First-principles data

Within vdW-DF3-opt1, the (101) surface of VWSn (I4/mmm) (12.5 Å film) is found to have a N(E) within ~0.2 eV of E_F of 0.987 states/eV per atom.
Within mBEEF, cubic ScZrRuFe (#216) is found to have a N(E) within ~0.2 eV of E_F of 0.430 states/eV per atom and a ⟨v_F⟩ of 6.327 10⁵ m/s.
A (0 1 0)-oriented surface of monoclinic PdCu4 (#12) (3.7 Å thick film) was studied in mBEEF, where its N(E) within ~0.2 eV of E_F equals 0.338 states/eV per atom.
hexagonal Y3RhGa3Sn2 (#189) was studied in HSE06, where its N(E) within ~0.2 eV of E_F equals 0.247 states/eV per atom.
LaMnRuP2 (I-4m2) was studied in LDA, where its N(E) within ~0.2 eV of E_F equals 0.607 states/eV per atom.
A (1 0 0)-oriented surface of tetragonal Ir3Pt (#139) (3.8 Å thick film) was studied in HSE06, where its N(E) within ~0.2 eV of E_F equals 0.986 states/eV per atom.
Within HSE06, a (1 0 0)-oriented surface of orthorhombic Sc3As2Se (#71) (7.6 Å thick film) is found to have a N(E) within ~0.2 eV of E_F of 0.378 states/eV per atom.
LuCoH3 (Cmcm) was studied in BEEF-vdW, where its N(E) within ~0.2 eV of E_F equals 0.229 states/eV per atom.